unsupported 8-cation-layer (101) slab cleaved from ferroelectric o-Hf0.5Zr0.5O2 (Pca21), polar axis c, Hf and Zr in alternate planes, at +3% biaxial strain, bare by r²SCAN+rVV10 (remark: not checked against measurements; includes the effect of the field from its faces' net charge; it may have no barrier to the lower form; only metastable) => excess energy per surface area (mean of both faces, relative to the equally strained crystal) 1.986 J/m², energy relative to the bulk monoclinic (P21/c) phase without strain 707.7 meV per cation, energy above the lowest structure found for this film 15 meV per cation
unsupported 6-cation-layer (001) slab cleaved from ferroelectric o-ZrO2 (Pca21), polar axis c, at -1.5% biaxial strain, bare, faces named by its polarization as cut by LDA on r²SCAN+rVV10 geometries (remark: not checked against measurements; the film left that phase as it relaxed, and what it became depends on the search) => excess energy per surface area (mean of both faces, relative to the equally strained crystal) 1.835 J/m², energy relative to the bulk monoclinic (P21/c) phase without strain 528.4 meV per cation, vacuum level at the polarization's positive face minus that at its negative face 0.00 eV
unsupported 6-cation-layer (011) slab cleaved from ferroelectric o-HfO2 (Pca21), polar axis c, bare by PBEsol on r²SCAN+rVV10 geometries (remark: not checked against measurements; includes the effect of the field from its faces' net charge; it may have no barrier to the lower form; only metastable) => excess energy per surface area (mean of both faces, relative to the crystal) 1.839 J/m², energy relative to the bulk monoclinic (P21/c) phase 770.6 meV per cation